Task: estimate the r²SCAN result for an O atom (bonded to 2 In and 1 Ga; 3.28 Å from the defect) at an O vacancy holding one H (charge -1; as H on metal; the missing O was bonded to 2 In and 1 Ga; nearest metals Zn at 1.7 Å, In at 2.0 Å, In at 2.5 Å, Zn at 3.0 Å and Ga at 3.5 Å) in a-InGaZnO$_{4}$ obtained at a quenching rate of 270 K ps⁻¹ (remark: such values missed their lab check; a learned potential made the glass; it may ionize in a larger cell; metals trap two of the electrons, and in HSE06 such forms are almost never as stable as charge +1).
Answer: ¹⁷O NMR quadrupolar coupling parameter C_Q 5.67 MHz and electric-field-gradient (EFG) asymmetry η 0.34